{"formula": "Na6O(SeO4)2", "sg": "Fm-3m", "xc": "r2SCAN", "average Na Bader charge [e]": 0.88, "average Se Bader charge [e]": 2.96, "average O Bader charge [e]": -1.24}
{"formula": "Mg2Au3In", "sg": "P4/mmm", "xc": "r2SCAN", "average Mg Bader charge [e]": 1.63, "average Au Bader charge [e]": -1.29, "average In Bader charge [e]": 0.60}
{"formula": "AgWO4", "sg": "P2/c", "xc": "r2SCAN", "average Ag Bader charge [e]": 1.15, "average W Bader charge [e]": 3.09, "average O Bader charge [e]": -1.06}
{"formula": "tin ditelluride", "sg": "P-3m1", "xc": "r²SCAN+rVV10", "average Sn Bader charge [e]": 0.86, "average Te Bader charge [e]": -0.43}
{"formula": "PbRuCl6", "sg": "C2/m", "xc": "r²SCAN+rVV10", "average Pb Bader charge [e]": 1.38, "average Ru Bader charge [e]": 1.40, "average Cl Bader charge [e]": -0.46}
{"formula": "BaMnP2O7", "sg": "P-1", "xc": "r²SCAN+U", "average Ba Bader charge [e]": 1.71, "average Mn Bader charge [e]": 1.60, "average P Bader charge [e]": 3.87, "average O Bader charge [e]": -1.58}
{"formula": "SrAuAl3", "sg": "I4mm", "xc": "r2SCAN", "average Sr Bader charge [e]": 1.36, "average Au Bader charge [e]": -2.77, "average Al Bader charge [e]": 0.47}
{"formula": "Au7Zn2Ga", "sg": "C2/c", "xc": "r2SCAN", "average Au Bader charge [e]": -0.31, "average Zn Bader charge [e]": 0.69, "average Ga Bader charge [e]": 0.78}
{"formula": "Ba5In2Al3Sn", "sg": "P-6m2", "xc": "r2SCAN", "average Ba Bader charge [e]": 1.10, "average In Bader charge [e]": -1.30, "average Al Bader charge [e]": -0.26, "average Sn Bader charge [e]": -2.14}
{"formula": "CaNi2Al8", "sg": "Pbam", "xc": "r2SCAN", "average Ca Bader charge [e]": 1.27, "average Ni Bader charge [e]": -4.03, "average Al Bader charge [e]": 0.85}
{"formula": "Ni3Te2Se4", "sg": "C2/m", "xc": "r2SCAN", "average Ni Bader charge [e]": 0.40, "average Te Bader charge [e]": 0.10, "average Se Bader charge [e]": -0.35}
{"formula": "HfNiPtIn", "sg": "F-43m", "xc": "r2SCAN", "average Hf Bader charge [e]": 1.74, "average Ni Bader charge [e]": -0.55, "average Pt Bader charge [e]": -1.62, "average In Bader charge [e]": 0.43}
{"formula": "NbPt5Zn4", "sg": "P4/mmm", "xc": "r2SCAN", "average Nb Bader charge [e]": 1.24, "average Pt Bader charge [e]": -0.76, "average Zn Bader charge [e]": 0.65}
{"formula": "LaY2Rh2", "sg": "Cmcm", "xc": "r2SCAN", "average La Bader charge [e]": 1.19, "average Y Bader charge [e]": 1.48, "average Rh Bader charge [e]": -2.08}
{"formula": "CaHfCu10", "sg": "Pmmm", "xc": "r2SCAN", "average Ca Bader charge [e]": 1.38, "average Hf Bader charge [e]": 1.72, "average Cu Bader charge [e]": -0.31}
{"formula": "AlB2-type lutetium diboride", "xc": "r2SCAN", "average Lu Bader charge [e]": 1.61, "average B Bader charge [e]": -0.80}
{"formula": "C4H3O2N2I", "sg": "P21", "xc": "r²SCAN+rVV10", "average C Bader charge [e]": 0.95, "average H Bader charge [e]": 0.41, "average O Bader charge [e]": -1.26, "average N Bader charge [e]": -1.34, "average I Bader charge [e]": 0.18}
{"formula": "Na2PuBr2Cl4", "sg": "C2/m", "xc": "r²SCAN+U", "average Na Bader charge [e]": 0.90, "average Pu Bader charge [e]": 2.23, "average Br Bader charge [e]": -0.62, "average Cl Bader charge [e]": -0.69}
{"formula": "cobalt diphosphide", "sg": "Pnnm", "xc": "r2SCAN", "average Co Bader charge [e]": 0.22, "average P Bader charge [e]": -0.11}
{"formula": "ordered NiI1.5Cl0.5", "sg": "C2/m", "xc": "r²SCAN+U+rVV10", "average Ni Bader charge [e]": 0.87, "average I Bader charge [e]": -0.37, "average Cl Bader charge [e]": -0.62}
{"formula": "Cs2MnSnCl6", "sg": "Fm-3m", "xc": "r²SCAN+U+rVV10", "average Cs Bader charge [e]": 0.88, "average Mn Bader charge [e]": 1.45, "average Sn Bader charge [e]": 1.36, "average Cl Bader charge [e]": -0.76}
{"formula": "Hf2Ni6Pt", "sg": "C2/m", "xc": "r2SCAN", "average Hf Bader charge [e]": 1.72, "average Ni Bader charge [e]": -0.37, "average Pt Bader charge [e]": -1.23}
{"formula": "Hf3TeBr7", "sg": "Cm", "xc": "r²SCAN+rVV10", "average Hf Bader charge [e]": 1.77, "average Te Bader charge [e]": -0.83, "average Br Bader charge [e]": -0.64}
{"formula": "Ag2Co2US6", "sg": "C2/m", "xc": "r2SCAN", "average Ag Bader charge [e]": 0.47, "average Co Bader charge [e]": 0.77, "average U Bader charge [e]": 2.07, "average S Bader charge [e]": -0.76}
{"formula": "Mg2AgGaAl", "sg": "P21/m", "xc": "r2SCAN", "average Mg Bader charge [e]": 1.53, "average Ag Bader charge [e]": -1.57, "average Ga Bader charge [e]": -2.20, "average Al Bader charge [e]": 0.70}
{"formula": "barium stannate", "sg": "R-3m", "xc": "r2SCAN", "average Ba Bader charge [e]": 1.63, "average Sn Bader charge [e]": 2.49, "average O Bader charge [e]": -1.37}
{"formula": "LaRhTe", "sg": "P3m1", "xc": "r2SCAN", "average La Bader charge [e]": 1.59, "average Rh Bader charge [e]": -0.89, "average Te Bader charge [e]": -0.70}
{"formula": "Zr6MoAu", "sg": "I4/mmm", "xc": "r2SCAN", "average Zr Bader charge [e]": 0.50, "average Mo Bader charge [e]": -1.17, "average Au Bader charge [e]": -1.81}
{"formula": "Rb2B4O7", "sg": "P-1", "xc": "r2SCAN", "average Rb Bader charge [e]": 0.89, "average B Bader charge [e]": 2.42, "average O Bader charge [e]": -1.64}
{"formula": "FrRb5F6", "sg": "C2/m", "xc": "r2SCAN", "average Fr Bader charge [e]": 0.91, "average Rb Bader charge [e]": 0.88, "average F Bader charge [e]": -0.89}
{"formula": "Rb2Rh3Se4", "sg": "Fmmm", "xc": "r²SCAN+rVV10", "average Rb Bader charge [e]": 0.80, "average Rh Bader charge [e]": 0.12, "average Se Bader charge [e]": -0.49}
{"formula": "V3O2F6", "sg": "P-1", "xc": "r²SCAN+U", "average V Bader charge [e]": 2.17, "average O Bader charge [e]": -1.13, "average F Bader charge [e]": -0.71}